Computed values

Task: estimate the HSE06 result for a statistically disordered mixed crystal of CdxMg1−xGeAs2 (x = 0.875) [I-42d].
Answer: calculated bandgap energy 0.65 eV

Measurements on undoped SrMo0.5Fe0.5O3 (double perovskite, P4/mmm) find a band gap of 0 eV (metallic, no gap).
Task: estimate the HSE06 result for a statistically disordered mixed crystal of SrMoxFe1−xO3 (x = 0.5) [Pm-3m].
Answer: calculated bandgap energy 1.22 eV

Q: What does HSE06 give for a statistically disordered mixed crystal of Cu2ZnSn0.75Ge0.25S4 [Pmn2_1]?
A: The calculated bandgap energy is 1.34 eV.

Task: estimate the HSE06 result for a statistically disordered mixed crystal of Ge(Se1−xOx)2 (x = 0.0625) [I-42d] (remark: The cell didn't keep the structure that is given, since its atoms moved up to 0.9 Å from their sites, so its values are those of a distorted form).
Answer: calculated bandgap energy 2.43 eV

Task: estimate the HSE06 result for a random alloy of CuAlTe1.792Se0.208 [I-42d].
Answer: calculated bandgap energy 2.13 eV

Q: What does r²SCAN give for Au1 Hf1 Zr1 [I4mm]?
A: The calculated bandgap energy is 0.00 eV.

Q: What does HSE06 give for a statistically disordered mixed crystal of Cu3Sb0.375As0.625S4 [I-42m]?
A: The calculated bandgap energy is 0.61 eV.

Task: estimate the HSE06 result for a statistically disordered mixed crystal of ZnxMg1−xAl2O4 (x = 0.375) [Fd-3m].
Answer: calculated bandgap energy 6.60 eV

Task: estimate the HSE06 result for a statistically disordered mixed crystal of Cu2MgSiSe1.5S2.5 [Pmn2_1].
Answer: calculated bandgap energy 2.68 eV

Task: estimate the HSE06 result for a statistically disordered mixed crystal of GaxFe1−xAs (x = 0.75) [F-43m].
Answer: calculated bandgap energy 0.95 eV

Task: estimate the HSE06 result for a statistically disordered mixed crystal of NixMn1−xMoO4 (x = 0.25) [P2/c].
Answer: calculated bandgap energy 2.46 eV

Task: estimate the HSE06 result for a statistically disordered mixed crystal of CdxMg1−xSe (x = 0.364) [P6_3mc].
Answer: calculated bandgap energy 2.80 eV

Task: estimate the HSE06 result for a random alloy of Ni0.5Mg0.5Ta2O6 [P42/mnm].
Answer: calculated bandgap energy 4.43 eV

Task: estimate the HSE06 result for a random alloy of Mg0.5Zn0.5V2O6 [C2/m].
Answer: calculated bandgap energy 3.97 eV

Q: What does HSE06 give for a statistically disordered mixed crystal of ZnSn(Sb1−xPx)2 (x = 0.375) [I-42d]?
A: The calculated bandgap energy is 0.47 eV.

Task: estimate the HSE06 result for a statistically disordered mixed crystal of CdxGe1−xSe (x = 0.864) [P6_3mc].
Answer: calculated bandgap energy 1.24 eV